| crystal | case | functional | remark | principal component of A(¹⁷⁷Hf) with the smallest absolute value [MHz] | hafnium-177 hyperfine interaction tensor eigenvalue with the middle absolute value [MHz] | principal component of A(¹⁷⁷Hf) with the largest absolute value [MHz] |
|---|---|---|---|---|---|---|
| m-hafnium oxide | Hf-site Mn, charge 0, spin 3/2, about C1 symmetry, nucleus: Hf with 7 O at 2.05 to 2.27 Å, 3.29 Å from the atom with the most spin | HSE06 | hardly checked against measurements for such a metal; the isotropic part lacks core polarization | 4.11 | 4.49 | 5.26 |